Calculated properties

crystal; symmetry; case; method; remark; result
SZn; Cm, no. 8; substitutional Cd on the Zn site (site 5 of 5), 1-in-15 replacement; LDA; doubtful: it includes the strain energy of another functional's geometry; substitution energy 0.72 eV
strontianite (CO3Sr); -; (001) slab, film 4.2 angstroms in thickness; PBEsol; -; surface energy 0.58 J/m²
LaOPZn; P4/nmm, no. 129; neutral P vacancy, -2.4% biaxial epitaxial strain on (001) (ordered-phase indexing), 32-atom simulation cell, elemental phases as reference; PBE; doubtful; formation energy 2.18 eV
CdPbSSe; R3m, no. 160; (11-20) slab, film 4.0 angstroms in thickness; LDA; -; electron affinity 3.65 eV
AlGaIn2Sb4; R3m, no. 160; neutral In vacancy (site 1 of 2), 32-site supercell, all Δμ = 0 relative to the elemental phases; MACE-MPA-0 (machine-learned potential); -; formation energy 1.35 eV
As2CaGaLi; P3m1, no. 156; (11-20) slab, film 6.2 angstroms in thickness; LDA; doubtful: it includes the strain energy of another functional's geometry; surface energy 0.83 J/m²
NNaSn; P63mc, no. 186; (11-20) slab, film 5.0 angstroms in thickness; r²SCAN; doubtful: it includes the strain energy of another functional's geometry; surface energy 0.89 J/m²
Al2Cu3; C2/m, no. 12; (100) slab, film 10.6 angstroms in thickness; PBEsol; -; "mean distance to the nearest neighbour 2.486 Å; distance between the film's outermost nuclei 9.088 Å; shortest distance between two atoms 2.476 Å"
AgCd4Cu7; Amm2, no. 38; -; r²SCAN; doubtful: it includes the strain energy of another functional's geometry; energy of mixing from Cu2Cd and Ag2Cd in the P63/mmc structure 18.17 meV/atom
BiSb3S2Te4; Cm; Se substituting for S (next to 3 Bi), 1 in 6; LDA; doubtful: it includes the strain energy of another functional's geometry; substitution energy 0.15 eV
BiSbTe3; R3m, no. 160; two-dimensional crystal, 3 monolayers; PBEsol+D3(BJ); doubtful; ionization potential 4.71 eV
Cd3S2Se; Imm2, no. 44; (010) slab, film 6.3 angstroms in thickness; PBEsol; -; ionization potential 5.65 eV
Ta2Nb3N5; Amm2; (010) surface, 7.4 Å film; PBE; -; work function 4.46 eV
HfN3Ti2; P-3m1, no. 164; (10-10) slab, film 10.7 angstroms in thickness; PBE; -; density of states within about 0.2 eV of the Fermi level 0.468 states/eV per atom
orthorhombic PtSi; Pnma; -; revPBE; -; density of states within about 0.4 eV of the Fermi level 0.237 states/eV per atom
TiB; Pnma; Sc substituting for Ti, 1 in 16; r²SCAN; -; substitution energy 1.13 eV
FeLiP; P4/nmm, no. 129; neutral Li vacancy, 24-site supercell, all Δμ = 0 relative to the elemental phases; PET-OMat-S (machine-learned potential); -; formation energy 1.45 eV
C6Cr2Ta3V; P3, no. 143; -; PET-OMat-S (machine-learned potential); -; "transverse speed of sound in a polycrystal 3.248 km/s; elastic Debye temperature 492.1 K"
WMoSe3Te; P3m1; -; r2SCAN+D3(BJ); -; "lattice constant a 3.358 Å; lattice constant c 13.29 Å"
Y2CH2; P-3m1, no. 164; (11-20) slab, film 7.3 angstroms in thickness; PBEsol; -; surface energy 1.56 J/m²
O4TaW; Cmmm, no. 65; (010) slab, film 14.1 angstroms in thickness; LDA; doubtful: it includes the strain energy of another functional's geometry; surface energy 1.62 J/m²
Ge3Sn3N8; Pm; -; PBE; -; mean distance from Sn to its 4 nearest neighbours 2.038 Å
GeLuO6ScTi; R3, no. 146; -; RPBE; doubtful; mean electron effective mass 1.78 electron masses
CGeSi2; P3m1, no. 156; substitutional N on the C site (site 2 of 2), 1-in-8 replacement; PBEsol; -; density of states within about 0.4 eV of the Fermi level 0.201 states/eV per atom